Simulation summary

ScZr2Ga2 in P4/mbm, No. 127 / r2SCAN / magnetic moment: 0.21 μB/atom
Fe3Rh2 in P4/mmm, No. 123 / r2SCAN / magnetic moment: 2.29 μB/atom [experiment: Fe0.6Rh0.4 (alloy): saturation moment per atom = 2.26 μB (0 K)]
Hf2FeNi9 in P4/mmm, No. 123 / r2SCAN / magnetic moment: 0.45 μB/atom
Ba3CrS5 in P6_3/mcm, No. 193 / r2SCAN / magnetic moment: 0.03 μB/atom
Y4AgAl in P4/mmm, No. 123 / r2SCAN / magnetic moment: 0.00 μB/atom
Li4ScOsO6 in C2, No. 5 / r2SCAN / magnetic moment: 0.00 μB/atom
Ta2CrB6 in P6/mmm, No. 191 / r2SCAN / magnetic moment: 0.27 μB/atom
CrCo5 in Amm2, No. 38 / r2SCAN / magnetic moment: 0.95 μB/atom